Task: estimate the GAM result for the neutral Va(Ti) defect (site 2 of 3) in H2Ti6O13 (space group C2/m, no. 12) (periodic cell with 42 atoms).
Answer: net μ_spin per cell 2 μB and max. atomic spin moment ms 0.676 μB